HSE06 on r²SCAN+rVV10 geometries run on vacuum-separated HfO2 (101) slab containing 8 cation planes and constructed from the non-centrosymmetric orthorhombic structure (space group Pca2_1), polar axis c, in-plane lattice relaxed, with areas as cut, with 1 × (OH⁻ added on the positive face and H⁺ added on the negative face) per 36 Å² cell (remark: not checked against measurements; sensitive to the arrangement of H; the k-mesh can miss a band edge) finished: ionization potential of the positively poled surface = 6.97 eV, ionization energy of the negative polar surface = 6.89 eV, electron affinity χ of the positively poled surface = 1.48 eV, χ (P⁻ surface) = 1.39 eV, calculated VBM–CBM gap (counting any surface states) = 5.50 eV
r²SCAN+rVV10 run on a free-standing (011) film of 12 cation layers cut from antipolar orthorhombic (Pbca) ZrO2, indexed on a 10.1 × 5.3 × 5.1 Å cell, bare (remark: the same calculation in HSE06 missed its lab check; the k-mesh can miss a band edge) finished: mean bulk-based ionization potential (IP) of the top and bottom surfaces = 6.79 eV